Computed values

compound & case & method & result & lab value \\
\hline
tetragonal chalcocite (Cu2S) & - & DFT (r2SCAN) & highest phonon frequency 326 cm-1; highest longitudinal phonon frequency at gamma 326 cm-1; mean phonon frequency 169 cm-1; Debye temperature of the mean phonon frequency 324 K; widest phonon gap 25 cm-1; zero point energy 31.4 meV/atom & Cu2S (α, Aem2): Debye temperature 300 K \\
beta-Ge2Mo & n-type carriers & HSE06+SOC & highest power factor over relaxation time (300 K) 8.3 ×10¹⁰ W/(m K² s); highest power factor over relaxation time (600 K) 25 ×10¹⁰ W/(m K² s); highest power factor over relaxation time (900 K) 45 ×10¹⁰ W/(m K² s) & - \\